LAK on r²SCAN geometries predicts that an H atom (neighbours In at 1.77 Å (which has 5 O); nearest O at 2.38 and 2.50 Å) at interstitial H (charge -1; as H on metal; nearest metals In at 1.8 Å, Ga at 2.3 Å, Ga at 2.5 Å, In at 3.0 Å and In at 3.1 Å) in amorphous oxide of In and Ga in the atomic ratio 1:2 (remark: such values missed their lab check, which had only other elements; a learned potential made the glass; usually not the lowest form at this charge) has a quadrupole coupling C_Q of ²H of 0.059 MHz and a field-gradient asymmetry η of 0.03.

r²SCAN gives diffusion of aluminum along a Σ7 (321)[1̄11] symmetrical tilt grain boundary in face-centered cubic iridium (remark: this method missed its lab check) an energy of the substitutional Al above the most stable state of Al there of 0.00 eV, an energy of the pair of substitutional Al and a vacancy on Ir sites above the most stable state of Al there of 1.19 eV and an energy of the Al interstitial or interstitialcy above the most stable state of Al there of 1.06 eV.

rev-vdW-DF2 predicts that MoO(acac)* dissociation to Mo(acac)* + O* on the (321) surface of molybdenum (acac: acetylacetonate) has a Mo-O distance in the transition state (breaking bond) of 3.26 Å, a magnitude of the transition state's imaginary frequency (rigid slab) of 171 cm-1, a net Bader charge on the adsorbate in the transition state of -2.46 e and a zero-point correction to the forward barrier of -0.02 eV.

LAK on r²SCAN geometries gives an O atom (bonded to 2 In and 2 Zn; 3.21 Å from the defect) at an O vacancy holding one H (charge -1; as H on metal; the missing O was bonded to 2 In and 1 Zn; nearest metals In at 1.5 Å, In at 1.8 Å, Zn at 2.1 Å, Ga at 3.3 Å and Zn at 3.5 Å) in low-density amorphous InGaZnO₄ (5.24 g/cm³) (remark: such values missed their lab check; a learned potential made the glass; it may ionize in a larger cell; metals trap two of the electrons, and in HSE06 such forms are almost never as stable as charge +1) a quadrupole coupling C_Q of ¹⁷O of -3.56 MHz.